a free-standing (001) slab of polar orthorhombic (Pca21) HfO₂ with 2 cation layers (c-axis polarization, 26 Å² cell, 2 H₂O added to each surface, 1 H⁺ relocated from the positively poled to the negatively poled surface) was studied in LDA on r2SCAN+rVV10 geometries (remark: not checked against measurements), where its surface energy σ (mean of both faces, relative to the crystal and free H2O at 0 K) equals -0.59 J/m², its formation energy relative to monoclinic P21/c bulk and gas-phase H₂O at 0 K equals -430.2 meV per cation and its bulk energy difference ΔE, parent phase minus monoclinic (P21/c) phase equals 48.6 meV per cation.
Within PBEsol on r2SCAN+rVV10 geometries, a free-standing (111) film of 5 cation layers cut from monoclinic (P21/c) Hf0.5Zr0.5O2 (Hf and Zr in alternate planes, at -1.5% biaxial strain, bare) (remark: not checked against measurements) is found to have a surface energy σ (mean of both faces, relative to the equally strained crystal) of 1.28 J/m², a ΔE vs. unstrained bulk m-phase (P21/c) of 397.1 meV per cation, an E_rel of the parent bulk at equal strain (ref. unstrained bulk m-phase, P21/c) of 16.2 meV per cation and an abs(E_vac(top face) − E_vac(bottom face)) of 0.02 eV.
an unsupported 5-cation-layer ZrO₂ (010) slab cleaved from the monoclinic P21/c phase (adsorbate-free) was studied in LDA on r2SCAN+rVV10 geometries (remark: not checked against measurements; it may have no barrier to the lower form; only metastable), where its surface energy σ (mean of both faces) equals 1.91 J/m², its excess energy over the monoclinic bulk crystal (space group P21/c) equals 639.1 meV per cation and its abs(E_vac(top face) − E_vac(bottom face)) equals 0.14 eV.